PBE gives GaAlO3 in Cm (under biaxial strain of +2% in the (100) plane) an energy relative to the unstrained cell of 6.233 meV/atom and a mean in-plane stress, positive in tension of 4.942 GPa.
PET-OMat-S (machine-learned potential) gives δ′-Ti2N (under biaxial strain of -3% in the (001) plane) an energy relative to the unstrained cell of 36.61 meV/atom and a mean in-plane stress, positive in tension of -16.38 GPa.
MACE-MPA-0 (machine-learned potential) gives Hf5C4N in R-3m (+3.6% biaxial strain parallel to (0001), zero out-of-plane strain) an energy relative to the unstrained cell of 61.85 meV/atom and a mean in-plane stress, positive in tension of 19.65 GPa.
SevenNet-0 (machine-learned potential) gives LuBiAl2O6 in R3 (+2.4% biaxial strain in the (0001) plane, other dimensions held) an energy relative to the unstrained cell of 16.25 meV/atom and a mean in-plane stress, positive in tension of 9.687 GPa.
MACE-MPA-0 (machine-learned potential) gives Zr3Ti3In2C2 in P-4m2 (+2.25% biaxial strain parallel to (001), zero out-of-plane strain) an energy relative to the unstrained cell of 16.42 meV/atom and a mean in-plane stress, positive in tension of 6.375 GPa.
SevenNet-0 (machine-learned potential) gives Sn3GeSi2N8 in Pm (under biaxial strain of +0.8% in the (010) plane) an energy relative to the unstrained cell of 1.605 meV/atom and a mean in-plane stress, positive in tension of 2.281 GPa.
r2SCAN predicts that BaCaHfZrO6 in I-4 (+1% biaxial strain in the (100) plane) has an energy relative to the unstrained cell of 2.670 meV/atom and a mean in-plane stress, positive in tension of 3.308 GPa.
r2SCAN gives Y2VPO8 in I-4m2 (-3% biaxial strain parallel to (001), zero out-of-plane strain) an energy relative to the unstrained cell of 25.32 meV/atom and a mean in-plane stress, positive in tension of -11.17 GPa.
GFN1-xTB (tight binding) predicts that fluorite-type CoSi2 in Fm-3m (uniaxial strain ε = -1% along [111]) has an energy relative to the unstrained cell of 0.637 meV/atom and a uniaxial stress, positive in tension of -1.590 GPa.
PBE+D3(BJ) gives TeSe5 in C2 (under biaxial strain of +1.2% in the (001) plane) an energy relative to the unstrained cell of 0.316 meV/atom and a mean in-plane stress, positive in tension of 0.373 GPa.
GFN1-xTB (tight binding) gives CuPt-ordered Ga2PAs (uniaxial strain ε = -1.5% along [0001]) an energy relative to the unstrained cell of 1.734 meV/atom and a uniaxial stress, positive in tension of -1.607 GPa.
PET-MAD-S 1.6+D3(BJ) (machine-learned potential) predicts that β-Cu2HgI4 in I-42m (uniaxial strain ε = +2.4% along [110]) has an energy relative to the unstrained cell of 1.958 meV/atom and a uniaxial stress, positive in tension of 0.792 GPa.